{"compound": "molecular O2 trapped interstitially in an amorphous In/Ga/Zn oxide, In:Ga:Zn = 4:2:3", "system": "charge -1, as a superoxide ion, with O bonded to Zn at 2.19 Å, and O bonded to Zn at 2.10 Å, In at 2.40 Å", "method": "DFT (r2SCAN)", "remark": "a learned potential made the glass", "d_O–O [Å]": 1.319, "harmonic frequency of the defect's highest localized mode with the host clamped [cm-1]": 1177, "mean atoms-in-molecules (AIM) charge of that oxygen [e]": -0.41}
{"compound": "amorphous SiO2 surface bearing 4.1 OH groups per nm²", "system": "reaction O-H* + SiMe3(NC4H8) → O-SiMe2(NC4H8)* + CH4 (first ligand exchange), 1.45 nm² cell", "method": "r2SCAN+rVV10", "remark": "this method missed its lab check on barriers; a barrierless path may exist; one patch of a glass that a learned potential made; the reference surface relaxed to a lower form", "activation barrier from the adsorbed state [eV]": 1.59, "ETS relative to separated reactants [eV]": 0.45, "activation energy of the reverse reaction starting from the adsorbed products [eV]": 2.39}
{"compound": "AlN (wurtzite), B content 8.33% of cation sites", "system": "(0001) film at -1% biaxial strain, one quasi-random Al44B4N48 cell, uniform polarization reversal through the layered hexagonal structure", "method": "HSE06 on r2SCAN+rVV10 geometries", "remark": "not checked against measurements", "transition-state energy for polarization switching, relative to the initial polar state [meV per formula unit]": 456.5}
{"compound": "hydrogenated amorphous silicon nitride (SiN:H) with 20% H (modelled as Si44N62H26)", "system": "reaction Si-N + HBr → Si-Br + H-N of one molecule with one Si-N bond, at one 1.74 Å bond picked for a low transition state, with the attacked Si bonded to 4 N, and the leaving N to 1 H and 2 Si at angles of 115° and 124° to the bond", "method": "r2SCAN+rVV10", "remark": "this method missed its lab check on reaction energies; the glass is a bond-switching model; the molecule falls apart with no barrier; the attacked bond doesn't fully break; includes a lasting rearrangement of the glass", "Gibbs energy of reaction ΔrG (25 °C, all partial pressures 1 bar) [eV]": 0.12, "Gibbs energy of reaction ΔrG (400 °C, all partial pressures 1 bar) [eV]": 0.73, "Gibbs energy of reaction ΔrG (900 °C, all partial pressures 1 bar) [eV]": 1.51}
{"compound": "fluorine–xenon neutral-atom pair in isolation", "system": "lowest electronic state found, head-on collision, by centre-of-mass energy", "method": "scalar-relativistic LDA", "remark": "not checked against measurements", "r_min at 1 eV [Å]": 1.692, "r_min at 3 eV [Å]": 1.580, "r_min at 10 eV [Å]": 1.389, "r_min at 30 eV [Å]": 1.184, "r_min at 100 eV [Å]": 0.949, "r_min at 300 eV [Å]": 0.721}
{"compound": "gas-phase reaction Cu(acac)(PMe3) → Cu(acac) + PMe3", "system": "acac: acetylacetonato", "method": "CCSD(T)//PBE0-D3(BJ)", "ΔH_diss(298 K) of the bond [kJ/mol]": 174.0}
{"compound": "hydroxylated monoclinic ZrO2(-111), with 4.5 bridging OH per nm²", "system": "reaction [C5H7O2]* + Ru(tmm)(CO)3 → [C5H7O2]Ru(tmm)(CO)2* + CO (Ru(tmm)(CO)3 = tricarbonyl(trimethylenemethane)ruthenium) at a full inhibitor layer of acetylacetone (enol) (bound by Hacac + OH* → C5H7O2* + H2O; 3.0 per nm²), less one molecule per cell,, 1.33 nm² cell, gas at 10 Pa", "method": "transition-state theory on rev-vdW-DF2//r2SCAN+rVV10", "remark": "not checked against measurements; from a constrained structure, not a true saddle; the reference layer relaxed to a lower form; with estimated vibrations", "log k (base 10, k in s⁻¹) for the surface reaction from the adsorbed state at 250 °C": -10.0}
{"compound": "the reaction H2* → 2 H* on Ru(0001) precovered with 1.9 PhEt per nm²", "system": "1.59 nm² cell, PhEt: ethylbenzene", "method": "harmonic transition-state theory on rev-vdW-DF2", "remark": "this method missed its lab check on clean surfaces' barriers; an adsorbed state may be short-lived", "decadic logarithm of the forward rate coefficient in s⁻¹ at 200 °C": 12.4, "decadic logarithm of the forward rate coefficient in s⁻¹ at 300 °C": 12.5, "decadic logarithm of the forward rate coefficient in s⁻¹ at 400 °C": 12.5}
{"compound": "6.25 cat% La-doped polar orthorhombic ZrO2 (Pca21) with charge-compensating vacancies on 1.56% of the oxygen sites and dopants sequentially filling neighboring cation layers perpendicular to the c axis", "system": "stress-free, Zr30La2O63 cell, single domain, axis 1 the long one and 3 along the polarization as counted from fluorite", "method": "hybrid DFT (HSE06)", "remark": "not checked against measurements", "C44 [GPa]": 78, "C55 [GPa]": 72, "C66 [GPa]": 105}
{"compound": "Cu2O(100) surface bearing 5.6 bridging OH groups per nm², representing the native oxide of copper", "system": "reaction Hf(NMe2)4 → Hf(NMe2)3* + NMe2* (Hf(NMe2)4 = tetrakis(dimethylamido)hafnium) at a full inhibitor layer of 3-hexyne (bound by hexyne + H* → C6H11*; 2.8 per nm²), less one molecule per cell,, 1.43 nm² cell", "method": "HSE06-D3(BJ)//r2SCAN+rVV10", "remark": "not checked against measurements; an unconfirmed saddle", "ETS relative to the separated reactants [eV]": 0.49, "Ea from the adsorbed state [eV]": 1.38}
{"compound": "Ruddlesden-Popper Sr4Ti3O10 with 1 Sn for Ti in 2 formula units", "system": "stress-free, space group C2/m", "method": "DD-PBE0 on r2SCAN+rVV10 geometries", "remark": "not checked against measurements", "theoretical E_gap [eV]": 3.66}
{"compound": "ditungsten nitride", "space_group": "I41/amd", "system": "r2SCAN structure", "method": "LAK + Boltzmann transport with a constant mean free path", "remark": "the same calculation in r2SCAN missed its lab check; the lattice has imaginary phonons at 295 K in one or more functionals", "ordinary low-field Hall coefficient RH for B ∥ a at 295 K (negative for electrons) [×10⁻¹⁰ m³/C]": -2.21, "RH (ordinary, B → 0, B ∥ c, T = 295 K, negative if electron-like) [×10⁻¹⁰ m³/C]": -1.29, "direction-averaged initial slope dρ_H/dB of the ordinary Hall resistivity at 295 K (negative if electron-like) [×10⁻¹⁰ m³/C]": -1.90}
{"compound": "gas-phase dissociative ionization e⁻ + ZnH(OEt) → Zn(OEt) + H⁺ + 2 e⁻", "method": "ωB97M-V//ωB97X-D3(BJ)", "remark": "not checked against measurements", "0 K thermochemical threshold energy [eV]": 16.94}
{"compound": "anatase TiO2", "space_group": "I41/amd", "system": "vacancy of O next to a vacancy of Ti, charge -2, atom: O with 2 Ti at 1.79 to 1.80 Å, 2.4 Å from the defect", "method": "HSE06 ΔSCF on r2SCAN geometries", "remark": "such values missed their lab check; HSE06 may give another structure", "O 1s BE shift vs. pristine crystal [eV]": -0.88}
{"compound": "diamond cubic silicon", "space_group": "Fd-3m", "system": "complex of an oxygen interstitial and platinum on a lattice site (O_i–Pt_Si), charge +1, spin 1/2, about Cs symmetry, nucleus: Si with 4 Si at 2.35 to 2.36 Å, 5.84 Å from the atom with the most spin, mean of 2 alike", "method": "hybrid DFT (HSE06)", "remark": "probably depends on the cell's size", "local spin population from Voronoi analysis [electrons]": 0.023, "Ns↑ − Ns↓ in the atom's PAW sphere [electrons]": 0.001, "PAW-sphere p spin population of the atom [electrons]": 0.010, "d-orbital spin population in the atom's PAW sphere [electrons]": 0.001}
{"compound": "aniline adsorbed on TiN(111), with a full layer of O in the places of the next N", "system": "coverage 1.08 per nm², intact", "method": "rev-vdW-DF2", "remark": "not checked against measurements; an idealized termination; a bond of the surface opens", "Ead (negative values indicate attraction to the surface) [eV]": -0.77}